We ran r2SCAN+rVV10 on Rb2PrErTe4 (space group P2/m) and found that its electron density of states mass is 0.99 m_e, its effective density of conduction states at 300 K is 2.5e+19 per cm³, its distance to the next conduction band is 0.04 eV, its hole mass is 0.54 m_e, its hole density of states mass is 1.1 m_e and its effective density of valence states at 300 K is 2.7e+19 per cm³.
When As3Mg4Na (space group R-3m) is calculated with DFT (r2SCAN), the electron density of states mass is 0.31 m_e, the effective density of conduction states at 300 K is 4.3e+18 per cm³, the distance to the next conduction band is 0.85 eV, the hole mass is 1.1 m_e, the hole density of states mass is 2.0 m_e and the effective density of valence states at 300 K is 7.1e+19 per cm³.